ZrTa5Nb4 (P4/mmm), (110) surface, 9.3 Å film | r2SCAN | mean distance to the nearest neighbour: 2.744 Å | distance between the film's outermost nuclei: 7.232 Å | shortest distance between two atoms: 2.648 Å
Ba3Au3Ag2 (Cmcm), (110) surface, 8.8 Å film | r2SCAN | mean distance to the nearest neighbour: 2.964 Å | distance between the film's outermost nuclei: 7.023 Å | shortest distance between two atoms: 2.783 Å
Hf4GeC2P (P-6m2), (11-20) surface, 8.3 Å film | r2SCAN | mean distance to the nearest neighbour: 2.317 Å | distance between the film's outermost nuclei: 7.387 Å | shortest distance between two atoms: 2.158 Å
TiPdP (Pnma), (001) facet, 3.6 Å thick layer | PBEsol | mean distance to the nearest neighbour: 2.395 Å | distance between the film's outermost nuclei: 2.288 Å | shortest distance between two atoms: 2.376 Å
Hf2GaN (R3m), (11-20) facet, 6.3 Å thick layer | r2SCAN | mean distance to the nearest neighbour: 2.239 Å | distance between the film's outermost nuclei: 4.805 Å | shortest distance between two atoms: 2.056 Å
BeSnSb2 (I-42d), (110) facet, 19.2 Å thick layer | r2SCAN | mean distance to the nearest neighbour: 2.543 Å | distance between the film's outermost nuclei: 17.83 Å | shortest distance between two atoms: 2.408 Å
Zr2FeIn (P4/mmm), (110) facet, 11.1 Å thick layer | PBEsol | mean distance to the nearest neighbour: 2.733 Å | distance between the film's outermost nuclei: 9.107 Å | shortest distance between two atoms: 2.495 Å
RuRh2Ga3 (P-3m1), (10-10) surface, 11.0 Å film | r2SCAN | mean distance to the nearest neighbour: 2.528 Å | distance between the film's outermost nuclei: 9.730 Å | shortest distance between two atoms: 2.453 Å
ZrPd2Zn2 (P4/mbm), (101) facet, 10.6 Å thick layer | r2SCAN | mean distance to the nearest neighbour: 2.593 Å | distance between the film's outermost nuclei: 10.03 Å | shortest distance between two atoms: 2.491 Å
Ir2CuZn (P4mm), (110) facet, 3.8 Å thick layer | r2SCAN | mean distance to the nearest neighbour: 2.496 Å | distance between the film's outermost nuclei: 2.675 Å | shortest distance between two atoms: 2.398 Å
Mn3Ge2 (R-3m), (10-11) facet, 16.8 Å thick layer | PBEsol (remark: doubtful) | mean distance to the nearest neighbour: 2.422 Å | distance between the film's outermost nuclei: 16.01 Å | shortest distance between two atoms: 2.311 Å
CoSn2 (cobalt distannide), slab cut parallel to the (100) plane, t ≈ 13 Å, outermost Sn atoms replaced with Ge | PBEsol | mean distance to the nearest neighbour: 2.520 Å | height between the outermost atoms: 10.99 Å | distance from a replaced site to the nearest atom of the rest of the film: 2.322 Å
Fe5Zn (Cmmm), (010) surface, 17.8 Å film | PBEsol | mean distance to the nearest neighbour: 2.415 Å | distance between the film's outermost nuclei: 15.99 Å | shortest distance between two atoms: 2.362 Å
Cu2HgSiSe2Te2 (Fmm2), (110) facet, 8.9 Å thick layer | r2SCAN | mean distance to the nearest neighbour: 2.423 Å | distance between the film's outermost nuclei: 8.788 Å | shortest distance between two atoms: 2.249 Å
Mn3Fe (P6_3/mmc), (0001) facet, 11.7 Å thick layer | PBEsol | mean distance to the nearest neighbour: 2.324 Å | distance between the film's outermost nuclei: 9.703 Å | shortest distance between two atoms: 2.306 Å
Ba2Cu3O5 (Immm), (010) surface, 5.9 Å film | r2SCAN | mean distance to the nearest neighbour: 2.036 Å | distance between the film's outermost nuclei: 4.033 Å | shortest distance between two atoms: 1.829 Å
Zr2Co2Sn, (100) film, about 11 Å thick (on the ordered crystal's own axes), with Fe for the outermost Co | PBEsol | mean distance to the nearest neighbour: 2.578 Å | height between the outermost atoms: 9.175 Å | distance from a replaced site to the nearest atom of the rest of the film: 2.504 Å
Au4ZnGe (Fddd), (100) surface, 9.4 Å film | PBEsol | mean distance to the nearest neighbour: 2.640 Å | distance between the film's outermost nuclei: 7.793 Å | shortest distance between two atoms: 2.608 Å
BaRh2In (R-3m), (10-10) facet, 8.0 Å thick layer | r2SCAN | mean distance to the nearest neighbour: 2.666 Å | distance between the film's outermost nuclei: 7.052 Å | shortest distance between two atoms: 2.546 Å
SrHgO2 (R-3m), (10-10) facet, 11.0 Å thick layer | r2SCAN | mean distance to the nearest neighbour: 2.085 Å | distance between the film's outermost nuclei: 10.29 Å | shortest distance between two atoms: 1.935 Å
Ca4N2BrI (R-3m), (11-20) facet, 5.6 Å thick layer | HSE06 | mean distance to the nearest neighbour: 2.507 Å | distance between the film's outermost nuclei: 4.973 Å | shortest distance between two atoms: 2.176 Å
SrSnS2 (P2_1/m), (100) facet, 12.6 Å thick layer | HSE06 | mean distance to the nearest neighbour: 2.718 Å | distance between the film's outermost nuclei: 12.80 Å | shortest distance between two atoms: 2.498 Å
ordered Mg0.8Zn0.2Y (P4/mmm), (101) facet, 10.8 Å thick layer | r2SCAN | mean distance to the nearest neighbour: 3.153 Å | distance between the film's outermost nuclei: 10.98 Å | shortest distance between two atoms: 2.901 Å
Zr3FeN (Cmcm), (110) surface, 12.5 Å film | r2SCAN | mean distance to the nearest neighbour: 2.247 Å | distance between the film's outermost nuclei: 11.30 Å | shortest distance between two atoms: 2.093 Å